[GGA-PBE] ordered Mg0.75Zn0.25Se (R-3m, #166), neutral Mg_Zn, 32-atom cell, from the pure elements (remark: doubtful: it includes the strain energy of another functional's geometry): formation energy = -1.69 eV
[GGA-PBEsol] ordered Hf0.75Zr0.25NbN2 (P-6m2, #187), neutral Vac_N (next to 3 Hf and 3 Nb), 32-atom cell, from the pure elements: formation energy = 3.15 eV
[GGA-PBEsol] AgAuMg6 (P4/mmm, #123), neutral Vac_Au, 32-atom cell, from the pure elements: formation energy = 2.12 eV
[PBE+D3(BJ)] InAlN2 (I-42d), neutral Al-on-In antisite, 32-atom cell, from the pure elements (remark: doubtful: it includes the strain energy of another functional's geometry): formation energy = -2.61 eV
[r2SCAN+rVV10] ordered MoSSe0.5Te0.5 (P3m1, #156), neutral S_Se, under -3% of biaxial strain in the (0001) plane, 24-atom cell, from the pure elements (remark: doubtful: it includes the strain energy of another functional's geometry): formation energy = -0.59 eV
[SevenNet-0+D3(BJ) (machine-learned potential)] M-yttrium niobate, neutral Vac_Y, 24-atom cell, from the pure elements: formation energy = 14.83 eV
[PET-OMAD-S+D3(BJ) (machine-learned potential)] AlAs3Ga2 (Pm, #6), neutral Ga_Al (site 2 of 2), 24-atom cell, from the pure elements: formation energy = 0.17 eV
[PET-MAD-S 1.6 (machine-learned potential)] LuH2 (I4/mmm), neutral H interstitial, under -2% of biaxial strain in the (001) plane, 24-atom cell, H-rich: formation energy = -0.19 eV
[PET-OMat-S (machine-learned potential)] ordered In0.5Al0.5As0.5Sb0.5 (R3m, #160), neutral In_As, 28-atom cell, from the pure elements: formation energy = 2.14 eV
[revPBE] ordered Si1.5Ge0.5C (Pmm2, #25), neutral Si_Ge, 24-atom cell, from the pure elements (remark: doubtful: it includes the strain energy of another functional's geometry): formation energy = -0.34 eV
[PET-OMat-S (machine-learned potential)] Cd4Hg2SSe5 (P3m1, #156), neutral Vac_Cd (site 4 of 4), 36-atom cell, from the pure elements: formation energy = 2.95 eV
[GGA-PBEsol] ordered Cd0.5Hg0.25Zn0.25S (P3m1, #156), neutral Cd_Zn, 32-atom cell, from the pure elements: formation energy = 0.17 eV
[MACE-MPA-0 (machine-learned potential)] In5P2As3 (Imm2), neutral In interstitial, 30-atom cell, from the pure elements: formation energy = 2.28 eV
[r2SCAN+rVV10] Li2ZrRh4Bi (R-3m), neutral Li-on-Zr antisite, 32-atom cell, from the pure elements (remark: doubtful: it includes the strain energy of another functional's geometry): formation energy = 3.15 eV
[GGA-PBEsol] CdSr (Pm-3m, #221), neutral Vac_Sr, 32-atom cell, Sr-rich: formation energy = 2.08 eV
[BLYP] ordered Ga0.5Al0.5N (R3m, #160), neutral Vac_N (next to 3 Al and 1 Ga), 28-atom cell, from the pure elements (remark: doubtful: it includes the strain energy of another functional's geometry): formation energy = 5.36 eV